Calculated properties

| crystal | space group | case | functional | remark | result |
|---|---|---|---|---|---|
| BaAu2Al3 | C2/m | (110) surface, 8.4 Å film | MS0 | - | density of electronic states g(E) within roughly 0.2 eV on either side of the Fermi level 0.468 states/eV per atom |
| tetragonal Ta3In (110) surface | P4/mmm, no. 123 | film 4.8 angstroms in thickness | r2SCAN | doubtful | density of electronic states g(E) within roughly 0.2 eV on either side of the Fermi level 1.054 states/eV per atom |
| CaSn4Se6 | Cmm2 | (100) surface, 8.7 Å film | rMS-RPBEl | - | density of electronic states g(E) within roughly 0.2 eV on either side of the Fermi level 0.367 states/eV per atom |
| Sr2PdAl | R3m | (11-20) surface, 13.1 Å film | HSE06 | - | density of electronic states g(E) within roughly 0.2 eV on either side of the Fermi level 0.676 states/eV per atom |
| hexagonal V2NAs (11-20) surface | P63/mmc, no. 194 | film 4.6 angstroms in thickness | r2SCAN | - | density of electronic states g(E) within roughly 0.2 eV on either side of the Fermi level 0.740 states/eV per atom |
| Ta2CrS6 | C2/m | - | PBEsol | - | density of electronic states g(E) within roughly 0.2 eV on either side of the Fermi level 0.280 states/eV per atom; spin polarization around the Fermi energy -48.35 %; maximum local spin moment 2.840 Bohr magnetons |
| hexagonal Ni3InBi (11-20) surface | P-6m2, no. 187 | film 6.4 angstroms in thickness | r2SCAN | - | density of electronic states g(E) within roughly 0.2 eV on either side of the Fermi level 0.837 states/eV per atom |
| UAsS | P4/nmm | (100) surface, 5.7 Å film | r2SCAN | - | density of electronic states g(E) within roughly 0.2 eV on either side of the Fermi level 0.531 states/eV per atom; spin polarization around the Fermi energy 99.16 %; maximum local spin moment 2.419 Bohr magnetons |
| cubic MgZrPdZn (110) surface | F-43m, no. 216 | film 18.3 angstroms in thickness | TM | - | density of electronic states g(E) within roughly 0.2 eV on either side of the Fermi level 0.551 states/eV per atom |
| TaW6 | R-3 | (10-10) surface, 10.3 Å film | PBEsol | - | density of electronic states g(E) within roughly 0.2 eV on either side of the Fermi level 0.703 states/eV per atom |
| hexagonal MgIn2As2 (10-10) surface | P63/mmc, no. 194 | film 10.5 angstroms in thickness | r2SCAN | doubtful | density of electronic states g(E) within roughly 0.2 eV on either side of the Fermi level 0.584 states/eV per atom |
| Ta3W2Mo | - | film, in (100) orientation,, ~8 Å thick, indexed on the ordered crystal's axes, outermost W replaced by Ru | HSE06 | - | density of electronic states g(E) within roughly 0.2 eV on either side of the Fermi level 0.681 states/eV per atom |